Computed values

r2SCAN predicts that Sn4S2SeTe [C2/m] (+1% biaxial strain in the (100) plane) has a lattice constant a of 13.95 Å, a lattice constant b of 4.292 Å, a lattice constant c of 7.395 Å, a density of 5.675 g/cm³, a mean distance to the nearest neighbour of 2.943 Å and a shortest distance from Te to its first shell of neighbours of 3.104 Å.

r²SCAN+D3(BJ) gives TaPtS4 [P2/m] a lattice constant a of 5.663 Å, a lattice constant b of 3.509 Å, a lattice constant c of 5.999 Å, a density of 7.025 g/cm³, a mean distance to the nearest neighbour of 2.422 Å and a β of the conventional cell of 90.29 °.

PBE predicts that CdMn₂Te₃ (cadmium manganese telluride) [P3̄m1] has a lattice constant a of 4.192 Å, a lattice constant c of 20.23 Å, a density of 6.529 g/cm³ and a mean distance to the nearest neighbour of 2.922 Å.

PBEsol gives Hf₂ZrTiSi₄ (hafnium zirconium titanium silicide) [Pm] (+0.75% equibiaxial strain in (100)) a lattice constant a of 5.155 Å, a lattice constant b of 3.756 Å, a lattice constant c of 6.826 Å, a density of 7.644 g/cm³, a mean distance to the nearest neighbour of 2.555 Å and a shortest distance from Hf to its first shell of neighbours of 2.650 Å.